DFT results

Q: What does DFT-PBEsol give for La5YIn2 (#139)?
A: The net magnetic moment μ is 0.00 μ_B/atom.

Q: What does DFT-r2SCAN give for BaRe2O8 (barium perrhenate) (#164)?
A: The net magnetic moment μ is 0.00 μ_B/atom.

Task: estimate the DFT-r2SCAN result for Zr2Ga (I4/mcm).
Answer: net magnetic moment μ 0.00 μ_B/atom

Q: What does r²SCAN+U give for Co2V2O7 (cobalt pyrovanadate) (#14)?
A: The net magnetic moment μ is 0.00 μ_B/atom.

Task: estimate the DFT-r2SCAN result for CsKCd3O4 (#8).
Answer: net magnetic moment μ 0.00 μ_B/atom

Q: What does r²SCAN+rVV10 give for Na2Tl2SiTe4 (#15)?
A: The net magnetic moment μ is 0.00 μ_B/atom.

Task: estimate the optB88-vdW result for Bi2HgTe4 (#166).
Answer: net magnetic moment μ 0.00 μ_B/atom

Q: What does r²SCAN+rVV10 give for Ba2BiSbF2 (#115)?
A: The net magnetic moment μ is 0.00 μ_B/atom.